Calculations on the (101̄4) facet of SnNb₂(CP₃O₁₂)(PO₄)₃ in No. 146 with DFT (r2SCAN) yield a surface formation energy of 1.0 J/m².

Calculations on a neutral vacancy on the Te sublattice in ordered CuGa₀.₅Al₀.₅Te₂ in No. 82 with r2SCAN+rVV10 yield a change in net magnetic moment per vacancy of 0.00 μ_B.

With DFT (r2SCAN), we obtain for SmCu₄Ag in No. 216 a volume per atom of 15 A^3/atom.

With RPBE, we obtain for the (110) facet of chalcopyrite ZnSiP₂ a RPBE adsorption energy of H of 0.06 eV.